trigonal ZrW4Se10 in P-3m1 by r²SCAN → DOS near EF (about ±0.4 eV) 0.419 states/eV per atom
monoclinic Mo3Hf2Ta3C8 in P2/m by HSE → DOS near EF (about ±0.4 eV) 0.246 states/eV per atom
hexagonal Zr3TaSb2As2 in P-6m2 by rMS-RPBEl → DOS near EF (about ±0.4 eV) 0.401 states/eV per atom
monoclinic NbW3SSe7 in Cm by TASK → DOS near EF (about ±0.4 eV) 0.226 states/eV per atom
orthorhombic tungsten mononitride in Pnma by rSCAN → DOS near EF (about ±0.4 eV) 0.374 states/eV per atom
trigonal Co9AgSn2 in P-3m1 by GGA-PBEsol → DOS near EF (about ±0.4 eV) 1.311 states/eV per atom, spin polarisation in the vicinity of the Fermi level -67.92 %, maximum site-projected spin moment 1.802 μB
orthorhombic ScCrO4 in Cmcm by LAK → DOS near EF (about ±0.4 eV) 0.356 states/eV per atom, spin polarisation in the vicinity of the Fermi level 100 %, maximum site-projected spin moment 1.096 μB
Ti2MoRh in Pm-3m by DFT-LDA → DOS near EF (about ±0.4 eV) 0.773 states/eV per atom
monoclinic Li7Mg5Ni4Ag2 in Cm, +1% biaxial strain in the (001) plane by r²SCAN → DOS near EF (about ±0.4 eV) 0.398 states/eV per atom, energy relative to the unstrained structure 0.993 meV atom⁻¹, avg. in-plane stress (+ = tension) 1.038 GPa
monoclinic In2SnS in Cm by GGA-PBEsol → DOS near EF (about ±0.4 eV) 0.355 states/eV per atom, configurational energy (I-42d ordering taken as zero) 88.93 meV atom⁻¹
rhombohedral Pd3Te8 in R-3, +2.4% uniaxial strain along [0001] by WC → DOS near EF (about ±0.4 eV) 0.535 states/eV per atom
tetragonal BaSb7O9 in P4/mmm by BEEF-vdW → DOS near EF (about ±0.4 eV) 0.151 states/eV per atom
C26H12Br4GaS14 in P21/m, -1.6% biaxial strain in the (001) plane by DFT-LDA → DOS near EF (about ±0.4 eV) 0.052 states/eV per atom
R-phase NiTi in P-3, +2% biaxial strain in the (0001) plane by HSE → DOS near EF (about ±0.4 eV) 0.667 states/eV per atom
orthorhombic NpBi2 in Cmce by r²SCAN → DOS near EF (about ±0.4 eV) 0.634 states/eV per atom, spin polarisation in the vicinity of the Fermi level 40.72 %, maximum site-projected spin moment 3.819 μB
NpSn3 in P4/mmm by BEEF-vdW → DOS near EF (about ±0.4 eV) 1.543 states/eV per atom, maximum site-projected spin moment 4.026 μB; vs measured: NpSn3 (Pm-3m): ordered moment = 0.28 μB (for Np)
Nb2V2PdIn in Cmm2, -1.6% uniaxial strain along [010] by GGA-PBEsol → DOS near EF (about ±0.4 eV) 0.823 states/eV per atom, energy relative to the unstrained structure 3.013 meV atom⁻¹, uniaxial tensile stress (negative in compression) -3.422 GPa
trigonal HfNbS4 in P-3m1 by HSE03 → DOS near EF (about ±0.4 eV) 0.304 states/eV per atom
orthorhombic CoGa2O6 in Pnnm, spins ferromagnetic by r²SCAN → DOS near EF (about ±0.4 eV) 0.372 states/eV per atom, spin polarisation in the vicinity of the Fermi level -98.29 %, maximum site-projected spin moment 1.010 μB
HfNbCS in P3m1 by DFT-LDA → DOS near EF (about ±0.4 eV) 0.344 states/eV per atom
LaCrO4 in C2/c, on the lattice of LaMoO4 by GGA-PBEsol → DOS near EF (about ±0.4 eV) 0.389 states/eV per atom, spin polarisation in the vicinity of the Fermi level 95.85 %, maximum site-projected spin moment 0.898 μB
LaMn2Si2N in Cmmm, -1% uniaxial strain along [100] by GGA-PBEsol → DOS near EF (about ±0.4 eV) 0.698 states/eV per atom, maximum site-projected spin moment 1.826 μB, energy relative to the unstrained structure 1.233 meV atom⁻¹, uniaxial tensile stress (negative in compression) -2.884 GPa
SnCu3O4 in Fmm2 by BEEF-vdW → DOS near EF (about ±0.4 eV) 0.756 states/eV per atom, spin polarisation in the vicinity of the Fermi level -31.91 %, maximum site-projected spin moment 0.233 μB
orthorhombic Ca8Mg5Zn in Cmmm, at 2 GPa by SG4 → DOS near EF (about ±0.4 eV) 0.794 states/eV per atom